Calculated properties

[RPBE ΔSCF on r2SCAN+rVV10 geometries] (2×2)-O_hcp/Ru(0001) at θ_O = 0.25, surface Ru atom (bonded to H and 9 Ru; 1.2 Å below the adsorbate-free surface's top heavy atom) beside reacted ZnEt2 (split into C2H5Zn (on Ru) and C2H5 (on Ru)), surface coverage 0.57 nm⁻² (remark: its lab check passed, but had no case like this; other products may be lower): Ru 3d5/2 BE (vs. E_F, one-point calibration to experiment) = 279.56 eV, Ru 3d5/2 binding energy shift relative to the substrate peak = -0.44 eV